an As vacancy near the interface of HfO2 on GaAs(110), 5.0 Å into the GaAs from interface 1, the upper (110) face of GaAs against HfO2, at a site bonded to 4 Ga by HISS (remark: one site in one model; a metastable level in HSE06; the same calculation in HSE06 missed its lab check) -> trap energy ET − EV for the +3/+2 transition, with respect to the GaAs valence band 0.28 eV, trap energy ET − EV for the +1/0 transition, with respect to the GaAs valence band 1.04 eV, trap energy ET − EV for the 0/-1 transition, with respect to the GaAs valence band 1.07 eV
β-Si₃N₄(0001) with surface densities of 6.0 nm⁻² for NH₂ and 6.0 nm⁻² for NH, band of the Si-N stretch of NH2 bonded to Ru and Si (one mode per cell) at the reacting site after the step Ru(chd)(CO)3 → Ru(chd)(CO)2* + CO (chd = 1,3-cyclohexadiene), 1.5 nm² cell by PBEsol (remark: not checked against measurements; the product may have lower forms) -> IR intensity per cell from the dynamic dipole normal to the surface 37 km/mol
monoclinic ZrO₂ (P2₁/c), substitutional N impurity at the O site (NO), on the O site with 3 Zr neighbours at a mean 2.09 Å, net spin 0 μB at charge +1 and 1 μB at charge 0 by r²SCAN (remark: one charge is never the lowest (negative U)) -> configuration-coordinate difference ΔQ between the q = +1 and q = 0 equilibrium geometries 5.58 amu^½ Å, max. atomic displacement, +1/0 0.88 angstrom
Al₇BN₈ (Cm), Cr interstitial (Crᵢ), an ordered alloy by DD-RSH-CAM (remark: a lower state may be missing; this method missed its lab check on levels) -> zero-phonon line for hole capture in charge state 0 3.66 eV, structural relaxation energy after a defect of charge 0 captures a hole 1.29 eV, peak photon energy emitted if hole capture by the 0 charge state is radiative 2.37 eV, emission FWHM at 300 K for hole capture in charge state 0 0.73 eV
the intermediate in the aqueous oxidation of the Si-Si bond of Si(NH2)3-SiH3 (a cluster model of silicon-rich nitride) by peracetic acid, 3 further explicit waters, etchant at 1 mol/L, multistep oxidation; at this point: adduct by B3LYP-D4/C-PCM -> interatomic distance r(Si-Si) for the bond to the departing group 2.372 angstrom, d(Si–O) of the new bond 1.817 angstrom, angle between the newly bound group and the leaving group at the reaction center 83 degrees
a free-standing (101) film of 8 cation layers cut from polar orthorhombic (Pca21) Hf0.5Zr0.5O2, polar axis c, Hf and Zr in alternate planes, with 2 H2O taken up on each face and 1 × (H⁺ taken off on the positive face and H⁺ added on the negative face) per 37 Å² cell by PBEsol on r²SCAN+rVV10 geometries (remark: not checked against measurements; the bare film is only metastable) -> H₂O adsorption energy per cell relative to the bare film (negative = favorable) -7.523 eV
amorphous In-Zn-O with In:Zn = 5:1, In atom (bonded to 6 O; 2.80 Å from the defect) at interstitial H (charge -1; as H on metal; nearest metals In at 1.8 Å, In at 2.1 Å, In at 2.8 Å, In at 3.1 Å and In at 3.2 Å) by HSE06 on r²SCAN geometries (remark: such values missed their lab check, which had only other elements; a learned potential made the glass; usually not the lowest form at this charge) -> ¹¹⁵In nuclear quadrupole coupling constant (C_Q) 182 MHz
amorphous 1:4:1 indium-gallium-zinc oxide, O atom (bonded to 3 Ga and 1 Zn at 1.89 to 2.26 Å), defect-free, quenched sample 8 by HSE06 on r²SCAN geometries (remark: such values missed their lab check; a learned potential made the glass; the sign means little, as η is near 1) -> ¹⁷O quadrupolar coupling constant C_Q 2.80 MHz
TiN (Fm-3m), cleavage through a sheet of interstitial B in the (100) plane, 2.79 B per nm² or 1 per 4 primitive cells of the plane, neutral cell, cut between atomic planes 2.12 Å apart, with Ti and N outermost on both sides by r²SCAN+rVV10 on r²SCAN geometries (remark: not checked against measurements) -> E_seg per B atom (bulk → relaxed cleavage surface, negative values weaken cohesion) -3.56 eV, relative change in relaxed cleavage energy compared with the pristine crystal -44.5 %, ideal work of separation to form two relaxed surfaces 1.987 J m⁻²
reactant-side complex in the gas-phase protolytic ligand exchange TaF₅ + CH₃C(O)OH → Ta(CH₃C(O)O)F₄ + HF, singlet by PW6B95-D3(BJ)//ωB97X-D3(BJ) (remark: not checked against measurements) -> enthalpy at 298 K with respect to the infinitely separated reactants -117.8 kJ/mol
ordered Ga₀.₇₅Al₀.₂₅P (P4̄3m), substitutional Cd impurity at the Ga site (CdGa), an ordered alloy by r²SCAN with HSE06 band edges (remark: this method missed its lab check) -> most positive thermodynamically stable charge state 0.00 e, lowest thermodynamically stable charge state -1 e
ring-closed CH₂CH₂CH₂CHCH adsorbed on the aluminum-terminated (100) face of NiAl by detailed balance with unit sticking on optB88-vdW//rev-vdW-DF2 (remark: the same calculation in rev-vdW-DF2 missed its lab check on binding energies) -> log10 of the desorption rate constant in s⁻¹ at 200 °C -2.0, log10 of the desorption rate constant in s⁻¹ at 300 °C 1.4, log10 of the desorption rate constant in s⁻¹ at 400 °C 3.8